Compound	Functional	Distance to the nearest Ga atom (at the easiest hop's saddle) [Å]	Height above the clean surface's outermost atom (at the easiest hop's saddle) [Å]	Bader charge (at the easiest hop's saddle) [e]	Magnitude of its Hirshfeld spin moment (at the easiest hop's saddle) [μB]
a single Co adatom on bare GaAs(110)	r2SCAN+rVV10	2.36	-0.21	0.27	1.58